{"compound": "CrRh", "space_group": "#123", "system": "(110)-oriented surface, 9.2 Å film", "method": "DFT (LDA)", "remark": "doubtful: it includes the strain energy of another functional's geometry", "E_surf [J m⁻²]": 4.35}
{"compound": "Ca6Pt5Ag", "space_group": "#65", "system": "(010)-oriented surface, 14.6 Å film", "method": "DFT-PBEsol", "E_surf [J m⁻²]": 0.84}